DFT results

With PBEsol, we obtain for a (001) slab of beta-MoO$_4$Zn (4.9 Å thick film) an electron affinity of 4.6 eV.
Calculations on a neutral Zn monovacancy in GaTi$_2$Zn (space group P4/mmm) (calculated in a cell of 32 atoms) with HSE06 yield a density of states within about 0.4 eV of the Fermi level of 0.636 states/eV per atom.
With r2SCAN, we obtain for a (001) slab of O$_6$TaTi$_2$ (space group P4$_2$/mnm) (4.5 Å thick film) an electron affinity of 3.2 eV.
With HSE06, we obtain for a (10$\bar{1}$0) slab of CrKS$_2$ (space group P$\bar{3}$m1) (6.2 Å thick film) an electron affinity of 3.6 eV.
With LDA, we obtain for AsBaSb (space group P3m1) a density of states within about 0.2 eV of the Fermi level of 0.185 states/eV per atom and a mean Fermi velocity of 5.872 10⁵ m/s.
With MACE-MPA-0 (machine-learned potential), we obtain for As$_2$CoRhS$_2$ (space group P2$_1$) a volume of 16 Å³ per atom.
With PBEsol+DMFT, we obtain for Se$_4$VZr (space group P2/m) a largest lasting moment of a d shell in the paramagnet of 1.185 μB, a largest instantaneous moment of a d shell of 2.062 μB and a mass enhancement of the quasiparticles of 2.000.
With PET-MAD-S 1.6 (machine-learned potential), we obtain for AuGa$_3$Pd$_4$Sr$_2$ (space group P$\bar{4}$m2) a formation energy of -0.7 eV per atom.
Calculations on Mg substituting for Ca (next to 12 Au and 2 Ca) in Ca2Au3Bi (space group P6/mmm) (1 in 12) with PBEsol (remark: doubtful) yield a density of states within about 0.4 eV of the Fermi level of 0.375 states/eV per atom.
Calculations on Pt3Cu4 (space group I4/mmm) with HSEsol yield a calculated band gap of 0.0 eV.
Calculations on a neutral O monovacancy (next to 1 Cu and 2 Si) in CuGaO$_6$Si$_2$ (space group R3) (relative to the pure elements, supercell of 40 atoms) with r2SCAN yield a formation energy of 4.6 eV.
With r²SCAN+D3(BJ), we obtain for HfSe$_8$Sn$_3$ (space group P$\bar{1}$) a calculated gap between filled and empty levels of 0.000 eV.
Calculations on a neutral P monovacancy (site 4 of 4) in B$_3$P$_2$Sb (space group P3m1) (relative to the pure elements, supercell of 48 atoms) with HSE06 (remark: doubtful: it includes the strain energy of another functional's geometry) yield a formation energy of 4.2 eV.
With HSE06, we obtain for AcCsS$_2$ (space group R3m) (remark: doubtful) a hole mass (harmonic mean over directions) of 1.050 m_e.
With PBEsol, we obtain for Mg$_2$SSe$_4$Zn$_3$ (space group Imm2) a volume of 23 Å³ per atom.
Calculations on a (111) slab of CuSn$_2$ (space group Fm$\bar{3}$m) (14.8 Å thick film) with r2SCAN (remark: doubtful) yield a density of states within about 0.2 eV of the Fermi level of 0.452 states/eV per atom.
With N12, we obtain for a neutral Ga monovacancy (site 2 of 4) in AsGa$_6$Sb$_5$ (space group R3) (relative to the pure elements, supercell of 24 atoms) (remark: doubtful: it includes the strain energy of another functional's geometry) a formation energy of 1.9 eV.
With PBEsol, we obtain for the (100) surface of Y5PtSe4 (space group I4/mmm) (6.0 Å film) (remark: doubtful) a density of states within about 0.2 eV of the Fermi level of 0.724 states/eV per atom.
Calculations on the (010) surface of Si2CGe (space group Cm) (10.0 Å film) with PBEsol yield an electron affinity of 4.4 eV.
Calculations on neutral Mg on the Ti site in CMgTi$_3$ (space group Pm$\bar{3}$m) (calculated in a cell of 40 atoms) with PBEsol yield a density of states within about 0.4 eV of the Fermi level of 0.678 states/eV per atom.
Calculations on Co2PdNi2 (space group R3m) with PBEsol yield a formation energy of 0.1 eV per atom.
With HLE16, we obtain for a (010) slab of HKSn (space group P2$_1$/m) (13.7 Å thick film) an ionization energy of 3.2 eV.
With optB88-vdW, we obtain for Ge$_2$Zr$_3$ (space group P4/mbm) a bulk modulus of 120 GPa.
Calculations on Zn-site In (site 2 of 2) in NSbZn (space group Cm) (1/10 substitution) with rVV10 (remark: doubtful: the average over energy may be far from the value at the Fermi level itself, and can even change the other way) yield a density of states within about 0.4 eV of the Fermi level of 0.168 states/eV per atom.